Simulation summary

## C on O's site with added H near the interface of amorphous HfO2 on amorphous InGaZnO4, 3.1 Å into the amorphous InGaZnO4 from interface 1
DFT (r2SCAN) results
remark: one site in one model; a metastable level in HSE06; the glass itself may hold the carrier; the passivant doesn't stay bonded at the defect; includes a wider rearrangement of the stack; an unsure charge correction; its depth differs with its charge; the same calculation in HSE06 missed its lab check
(+6/+5) charge transition level above the VBM of amorphous InGaZnO4: 0.01 eV

## C_O+H near the a-SiO2/a-InGaZnO4 interface (model 2), 1.9 Å into the amorphous InGaZnO4 from interface 1
hybrid DFT (HSE06) results
remark: one site in one model; a metastable level; the glass itself may hold the carrier; includes a wider rearrangement of the stack; an unsure charge correction; its depth differs with its charge; this method missed its lab check
(+4/+3) charge transition level above the VBM of amorphous InGaZnO4: 1.93 eV

## substitutional zinc (Zn_Al) near the interface in an amorphous Al2O3-on-InGaZnO4 stack, both layers amorphous, 5.0 Å into the amorphous Al2O3 from interface 1, at a site bonded to 5 O
HISS results
remark: one site in one model; the glass itself may hold the carrier; the same calculation in HSE06 missed its lab check
(+1/0) charge transition level above the VBM of amorphous InGaZnO4: 0.72 eV